First-principles data

| crystal | system | functional | remark | formation plus migration energy for long-range diffusion, from the lowest-energy site, charge state +1 [eV] |
|---|---|---|---|---|
| low-density amorphous InGaZnO₄ (mass density 5.24 g/cm³) containing an H_i defect | model 2 (168 atoms/cell), Fermi level at E_C, reservoir ½H₂ | HSE06 (relaxed in HSE06) | a learned potential made the glass; the activation energy is too high, to judge by measurements | 0.44 |